{"compound": "rhombohedral calcium zirconium oxide CaZrO3", "space_group": "R3c", "method": "Boltzmann equation in r2SCAN", "wave-like tunneling fraction of the lattice thermal conductivity at 600 K from the Boltzmann transport equation with r2SCAN [%]": 14.99, "κ_ph anisotropy ratio (max/min, 600 K, r2SCAN-BTE)": 1.07, "minimum principal component of κ_ph(600 K) from the BTE at the r²SCAN level [W/mK]": 4.19, "mean relative phonon linewidth at 600 K (BTE, r2SCAN) [%]": 4.35, "average lattice thermal conductivity at 600 K (r2SCAN) [W/mK]": 4.37}
{"compound": "SrLa2O4", "space_group": "Fd-3m", "method": "Boltzmann equation in r2SCAN", "wave-like tunneling fraction of the lattice thermal conductivity at 600 K from the Boltzmann transport equation with r2SCAN [%]": 10.90, "κ_ph anisotropy ratio (max/min, 600 K, r2SCAN-BTE)": 1.00, "minimum principal component of κ_ph(600 K) from the BTE at the r²SCAN level [W/mK]": 3.86, "mean relative phonon linewidth at 600 K (BTE, r2SCAN) [%]": 5.95, "average lattice thermal conductivity at 600 K (r2SCAN) [W/mK]": 3.86}
{"compound": "orthorhombic hafnium molybdenum oxide HfMoO4", "space_group": "Cmmm", "method": "Boltzmann equation in r2SCAN", "wave-like tunneling fraction of the lattice thermal conductivity at 600 K from the Boltzmann transport equation with r2SCAN [%]": 6.00, "mean relative phonon linewidth at 600 K (BTE, r2SCAN) [%]": 4.30}
{"compound": "orthorhombic yttrium gallium oxide Y3GaO6", "space_group": "Cmc2_1", "method": "Boltzmann equation in r2SCAN", "wave-like tunneling fraction of the lattice thermal conductivity at 600 K from the Boltzmann transport equation with r2SCAN [%]": 21.62, "κ_ph anisotropy ratio (max/min, 600 K, r2SCAN-BTE)": 1.54, "minimum principal component of κ_ph(600 K) from the BTE at the r²SCAN level [W/mK]": 2.40, "mean relative phonon linewidth at 600 K (BTE, r2SCAN) [%]": 3.95, "average lattice thermal conductivity at 600 K (r2SCAN) [W/mK]": 3.04}
{"compound": "Ca6ZrO8", "space_group": "Fm-3m", "method": "Boltzmann equation in r2SCAN", "wave-like tunneling fraction of the lattice thermal conductivity at 600 K from the Boltzmann transport equation with r2SCAN [%]": 15.40, "κ_ph anisotropy ratio (max/min, 600 K, r2SCAN-BTE)": 1.00, "minimum principal component of κ_ph(600 K) from the BTE at the r²SCAN level [W/mK]": 3.75, "mean relative phonon linewidth at 600 K (BTE, r2SCAN) [%]": 4.69, "average lattice thermal conductivity at 600 K (r2SCAN) [W/mK]": 3.75}